Calculated properties

With ωB97X-D3(BJ), we obtain for the TaF5 + BBr3 → TaBrF4 + BBr2F ligand-exchange transition state in the gas phase (singlet PES) a B-F distance (forming bond) of 2.05 Å and a B-F Mayer bond order (forming bond) of 0.24.